DFT results

DFT-PBE gives Zr₂N (P4₂/mnm) a mean density of states in a window of roughly ±0.4 eV centred on EF of 0.504 states/eV per atom.